According to PBEsol, orthorhombic AuPd₄Fe (space group Pmmm) has a mean atomic volume of 14.6 Å³/atom.